Computed values

crystal	space group	case	theory	result
KLaYMnO₅	Imm2, No. 44	-	PBEsol	DOS within ~0.4 eV of EF 0.186 states/eV per atom; spin polarization near EF 85.18 %; maximum spin magnetic moment on a single atom 3.301 μB
TiTaNbRu₃	P4mm, No. 99	tantalum-site manganese, 1 out of 4	r2SCAN	DOS within ~0.4 eV of EF 0.644 states/eV per atom; spin polarization near EF 10.07 %; total spin magnetic moment of the cell 5.697 μB; maximum spin magnetic moment on a single atom 4.067 μB